Q: What does RPBE//rev-vdW-DF2 give for TaI₂* → TaI* + I* on the N-terminated ε-TaN(10-11) surface (remark: the top lies below the separated reactants or products)?
A: The ETS − EIS, with the adsorbed reactant as initial state is -0.03 eV.

Task: estimate the harmonic transition-state theory on rev-vdW-DF2 result for the reaction AlH(acac)* → AlH* + acac* on Al/Ni-terminated NiAl(110) (acac: acetylacetonate) (remark: this method missed its lab check on barriers).
Answer: log10(kf/s⁻¹) at 200 °C -1.3, log10(kf/s⁻¹) at 300 °C 1.3, log10(kf/s⁻¹) at 400 °C 3.1 and base-10 logarithm of the per-site reverse rate constant in s⁻¹ at 300 °C and unit coverages 10.3

Q: What does r2SCAN+rVV10 give for the band of the Hf-O stretch of OH bonded to Hf (mixed with the torsion of OH bonded to Hf; one mode per cell) at the reacting site before the step OH* + aniline → NHPh* + H2O on hydroxylated monoclinic HfO₂(-111) slab carrying 2.3 bridging and 2.3 terminal OH groups per square nanometer (lateral cell size 1.3 nm²) (remark: not checked against measurements)?
A: The IR intensity per cell with the field normal to the surface is 2.7 km/mol.

Q: What does r2SCAN+rVV10 give for polar orthorhombic (Pca21) HfO2 with Ca on 3.12% of the cation sites and compensating vacancies on 1.56% of the O sites ((111) film at +1% biaxial strain, one quasi-random Hf31CaO63 cell, lowest unconstrained path found for polarization reversal in 32 formula units) (remark: not checked against measurements)?
A: The energy barrier for polarization reversal is 53.8 meV per formula unit.

Q: What does LAK on r2SCAN geometries give for a Zn atom (bonded to 4 O at 1.88 to 2.04 Å) in a-InGaZnO (In:Ga:Zn = 1:1:4) (defect-free quenched configuration #2) (remark: such values missed their lab check; a learned potential made the glass)?
A: The QCC C_Q for Zn-67 is 32.5 MHz.

Task: estimate the PBEsol result for the band of the antisymmetric stretch of H bonded to B and Si (mixed with the symmetric stretch of H bonded to B and Si; one mode per cell) at the reacting site after the step B2H6(g) → BH3* + BH3(g) (at the two atoms of one dimer (bare Si and bare Si)) on Si(001)-2×1 with all other surface sites capped by H (lateral cell size 2.4 nm²) (remark: the product may have lower forms).
Answer: harmonic frequency ω 1407 cm-1

Q: What does HSE06-D3//r2SCAN+rVV10 give for OH adsorbed on amorphous Al2O3 with 7.2 OH per nm² (0.90 intact molecules per nm²) (remark: not checked against measurements; one small patch, and a learned potential made the glass; the surface is metastable, as it has a lower form; at best metastable, as a reacted form is lower in r2SCAN+rVV10)?
A: The ΔE_ads (negative means binding) is -0.78 eV.

Q: What does RPBE give for Sn_5/β-Mo₂N(001) (bare surface) (most stable structure located, not reacted with the substrate) (remark: the same calculation in r2SCAN+rVV10 missed its lab check)?
A: The energy per atom to break the cluster up completely into isolated adatoms on the surface is -0.08 eV, the ΔE for detaching one adatom to infinite separation on the surface is -0.04 eV, the Eb = (E_slab + n E_atom − E_cluster/slab)/n is 3.44 eV and the splitting energy into 3-atom + 2-atom adsorbed clusters is 0.50 eV.

Task: estimate the optB88-vdW//rev-vdW-DF2 result for CH₃CHCH₃(ads) → CH₃CHCH₂(ads) + H(ads) on Si-terminated C54-phase TiSi₂(111) (remark: not checked against measurements).
Answer: energy change of the surface reaction, each species adsorbed on its own 0.41 eV

Q: What does transition-state theory on optB88-vdW//r2SCAN+rVV10 give for the reaction C2H3O2* + H2O → AcOH + OH* at a full inhibitor layer of acetic acid (bound by AcOH → C2H3O2* + ½ H2; 7.6 per nm²) on bare Ru(0001) (1.57 nm² cell, gas at 10 Pa) (remark: r2SCAN+rVV10 missed its lab check on layers' densities and losses; includes a rearrangement of the surface)?
A: The log10(r_net / s⁻¹) per site at 150 °C, competing reactions neglected is -10.8, the log10(r_net / s⁻¹) per site at 250 °C, competing reactions neglected is -7.5, the log10(r_net / s⁻¹) per site at 350 °C, competing reactions neglected is -5.5 and the log10(r_net / s⁻¹) per site at 450 °C, competing reactions neglected is -4.4.

Task: estimate the HSE06 on r2SCAN geometries result for an O atom (bonded to 3 Ga; 2.55 Å from the defect) at interstitial H (charge +1; as a hydroxyl; nearest metals Ga at 2.4 Å, Ga at 2.5 Å, Ga at 2.6 Å, Ga at 2.6 Å and Ga at 2.7 Å) in amorphous Ga2O3 (remark: such values missed their lab check; a learned potential made the glass).
Answer: electric quadrupole coupling constant C_Q of the O-17 nucleus 7.03 MHz

Q: What does rev-vdW-DF2//r2SCAN+rVV10 give for 1-octanethiol adsorbed on methylated amorphous SiO2 (a model of SiOCH), with 2.8 Si-CH3 and 1.4 OH per nm² (2.90 nm² cell) (remark: not checked against measurements; one patch of a glass that a learned potential made; the slab may have a lower form)?
A: The adsorption energy of the intact molecule, negative when bound is -0.84 eV.

Q: What does PBEsol on HSE06 geometries give for the C_La defect in hexagonal lanthanum oxide (charge +3, spin 1, about C1 symmetry, nucleus: La with 7 O at 2.35 to 2.77 Å, 2.77 Å from the atom with the most spin) (remark: a lower, rearranged state exists; not fully relaxed; the isotropic part lacks core polarization)?
A: The A_iso(¹³⁹La) is -8.20 MHz and the b(¹³⁹La) (A∥ = a_iso + 2b) is 0.53 MHz.

Task: estimate the r2SCAN+rVV10 on r2SCAN geometries result for the recoil ejection of Ti from the surface of initially bare TiN(100), then modified (N replaced by O: 8.4 per nm²) (kick along the outward normal to the Ti atom, which has 2 Ti-N and 3 Ti-O bonds to the surface and lies 0.36 Å below the highest atom, 0.71 nm² cell at 0 K) (remark: not checked against measurements; the free atom's calculated spin isn't the real one's).
Answer: unrelaxed removal energy of neutral Ti (all atoms fixed) 7.26 eV

Task: estimate the CCSD(T) with measured sublimation enthalpies result for the reaction Mo(PhMe)2(g) + 6 CH3CH2OH(g) → Mo(s) + 6 CH3CHO(g) + 7 C2H4(g).
Answer: enthalpy of reaction at 298 K 5.56 eV

Q: What does LDA give for an antiparallel bilayer of PtS2 on HfS2 in AbC AcB stacking (sites lettered from the bottom, anions in capitals, strained to a common lattice) (remark: not checked against measurements)?
A: The valence band edge referenced to the upper vacuum level is -6.298 eV and the conduction band edge Ec relative to the vacuum level on the upper side is -5.539 eV.

Task: estimate the LC-ωPBE-D3(BJ)/SMD//B3LYP-D4 with no outer waters result for the aqueous equilibrium [Cu(H2O)6]²⁺ + C2F3O2⁻ ⇌ [Cu(C2F3O2)(H2O)5]⁺ + H2O (ligand, in any protonation state: trifluoroacetate) (remark: the same calculation in ωB97M-V/SMD missed its lab check; the method's mean absolute error on like measurements is 8.8 log units).
Answer: log stability constant (log₁₀ K) at 25 °C 4.8

Task: estimate the HSE06 on r2SCAN geometries result for an O atom (bonded to 1 In and 2 Ga; to 3 Ga without the defect; 3.26 Å from the defect) at interstitial H (charge -1; as a hydroxyl; nearest metals Zn at 2.5 Å, Ga at 2.5 Å, Ga at 2.6 Å, Ga at 2.8 Å and Ga at 3.2 Å) in amorphous In-Ga-Zn oxide (In:Ga:Zn = 2:3:1) (remark: such values missed their lab check; a learned potential made the glass; metals trap two of the electrons, and in HSE06 such forms are almost never as stable as charge +1).
Answer: electric quadrupole coupling constant C_Q of the O-17 nucleus 5.19 MHz

Task: estimate the r2SCAN result for Co impurity in RuTi in Pm-3m, #221 (chemical potentials bounded by the elemental phases or spontaneous vacancy formation, competing compounds not considered) (remark: this method missed its lab check; this route is in doubt).
Answer: equilibrium activation energy Q for diffusion via Ru vacancies in the Ru-rich limit, measured from its lowest-energy site 7.70 eV, Ru-rich equilibrium activation enthalpy of diffusion via V_Ti, with its most stable site as the zero of energy 5.09 eV, Ti-rich equilibrium activation enthalpy of diffusion via V_Ru, with its most stable site as the zero of energy 5.36 eV and equilibrium activation energy Q for diffusion via Ti vacancies in the Ti-rich limit, measured from its lowest-energy site 9.54 eV

Q: What does HSE06 give for the Zrᵢ defect in m-zirconia (charge -1, spin 1/2, about C1 symmetry, nucleus: Zr with 6 O at 2.13 to 2.48 Å and 2 Zr at 2.63 to 2.67 Å, part of the defect, 2.67 Å from the atom with the most spin) (remark: hardly checked against measurements for such a metal; much of the isotropic part may be the PAW potential's error; the isotropic part is numerically unsure by about 3 MHz; the orbital term is left out, and may be large; the isotropic part lacks core polarization)?
A: The ⁹¹Zr principal hyperfine coupling constant of smallest magnitude is -47.4 MHz, the ⁹¹Zr principal hyperfine coupling constant of intermediate magnitude is -56.5 MHz and the A(⁹¹Zr) principal value (largest in magnitude) is -135 MHz.

Q: What does HISS give for amorphous gallium zinc oxide (Ga:Zn = 2:1 in atomic ratio) with interstitial hydrogen (168-atom cell, configuration 2, Fermi energy at the conduction band edge, ½H₂ reference) (remark: a learned potential made the glass; the activation energy is too high, to judge by measurements)?
A: The formation energy of the most stable site plus percolation barrier for migration, charge +1 is 1.03 eV.

Q: What does RPBE ΔSCF on r2SCAN+rVV10 geometries give for a surface Si atom (bonded to 4 Ni and Si, and to Cl of the adsorbate; level with the adsorbate-free surface's top heavy atom) beside intact adsorbed AlMe2Cl on bare NiSi(010), in the setting Pnma, whose b is the shortest axis (coverage 0.89 per nm²) (remark: its lab check passed, but had no case like this; the thin slab distorts; the surface is metastable, as it has a lower form; at best metastable, as a reacted form is lower)?
A: The Si 2p3/2 binding energy (referenced to the Fermi level, calibrated to one measured line) is 100.25 eV and the Si 2p3/2 CLS relative to the substrate component is 0.58 eV.

Task: estimate the r2SCAN+rVV10 result for an individual Ru adatom at the Ir(111) B-step with triangular microfacets (remark: functionals disagree on its spin).
Answer: shortest distance to an Ir atom at the bottom of the step 2.53 Å, AIM atomic charge at the step's foot 0.37 e and Hirshfeld local magnetic moment magnitude at the bottom of the step 2.18 μB

Task: estimate the r2SCAN result for the Pt_Al defect in Pt₂Al₃ in P-3m1, #164 (site symmetry 3m., multiplicity 2).
Answer: relaxation volume V_rel calculated with a supercell of 135 lattice sites 2.8 Å³ and Bader charge on the Pt antisite -1.13 e